First-principles data

1. SrCaTi2N4 (space group P4mm): DFT-PBEsol average volume per atom 13.7 Å3/atom